First-principles data

Crystal; Space group; Method; Theoretical E_gap [eV]
HgSr2F6; Immm; r2SCAN+D3(BJ)-ATM; 3.7